First-principles data

HfH2(101) [I4/mmm] grown on SrN2O6(100) [Pa-3] by r2SCAN+rVV10 (remark: this method failed a lab check: work of separation) => ideal work of separation 3.51 J/m2